{"formula": "perovskite PbTiO3", "case": "(111) film at 0% biaxial strain, space group Cm", "xc": "r2SCAN+rVV10", "remark": "not checked against measurements", "energy of the strained cell relative to the stress-free cell [meV per formula unit]": 31.1, "in-plane stress (σxx + σyy)/2 (tensile positive) [GPa]": 2.3}